First-principles data

NaAuSn in Pnma (r2SCAN structure, axes b < a < c) was studied in r2SCAN + Boltzmann transport with a constant mean free path (remark: this method missed its lab check; the bands' parts of the mean Hall coefficient nearly cancel, so unequal scattering could change even its sign), where its initial slope dρ_H/dB of the ordinary Hall resistivity for B ∥ a at 295 K (negative if electron-like) equals 1.42 ×10⁻¹⁰ m³/C, its ordinary RH at 295 K (H ∥ b, low-field limit, negative if electron-like) equals -4.15 ×10⁻¹⁰ m³/C, its ordinary Hall coefficient R0 in the low-field limit (T = 295 K, H ∥ c, negative for electrons) equals -4.18 ×10⁻¹⁰ m³/C and its directionally averaged low-field Hall coefficient R0 at T = 295 K equals -2.31 ×10⁻¹⁰ m³/C.
Within PBEsol + Boltzmann transport with a constant mean free path, Pd₅B₂ in C2/c (r²SCAN geometry, b < c < a setting) (remark: the same calculation in r2SCAN missed its lab check; a component's sign depends on the scattering that is assumed) is found to have a directionally averaged low-field Hall coefficient R0 at T = 295 K of 0.672 ×10⁻¹⁰ m³/C.
Within PBEsol + Boltzmann transport with a constant mean free path, Sr₃Al₂Si₂ in Immm (structure optimized with r2SCAN, axes chosen so that c > b > a) (remark: the same calculation in r2SCAN missed its lab check; a component's sign depends on the scattering that is assumed; so anisotropic that a polycrystal's value can lie far from the mean) is found to have an initial slope dρ_H/dB of the ordinary Hall resistivity for B ∥ a at 295 K (negative if electron-like) of -4.31 ×10⁻¹⁰ m³/C, an ordinary RH at 295 K (H ∥ b, low-field limit, negative if electron-like) of -11.0 ×10⁻¹⁰ m³/C, an ordinary Hall coefficient R0 in the low-field limit (T = 295 K, H ∥ c, negative for electrons) of 3.95 ×10⁻¹⁰ m³/C and a directionally averaged low-field Hall coefficient R0 at T = 295 K of -3.79 ×10⁻¹⁰ m³/C.
Mo₂IrB₂ in Pnnm (r²SCAN meta-GGA geometry, axes labelled b, a, c from longest to shortest) was studied in HSE06 + Boltzmann transport with a constant relaxation time (remark: the same calculation in r2SCAN missed its lab check on Hall coefficients for a constant mean free path; the mean Hall coefficient's sign depends on the scattering that is assumed), where its initial slope dρ_H/dB of the ordinary Hall resistivity for B ∥ a at 295 K (negative if electron-like) equals -3.27 ×10⁻¹⁰ m³/C, its ordinary RH at 295 K (H ∥ b, low-field limit, negative if electron-like) equals -4.88 ×10⁻¹⁰ m³/C, its ordinary Hall coefficient R0 in the low-field limit (T = 295 K, H ∥ c, negative for electrons) equals 2.22 ×10⁻¹⁰ m³/C and its directionally averaged low-field Hall coefficient R0 at T = 295 K equals -1.98 ×10⁻¹⁰ m³/C.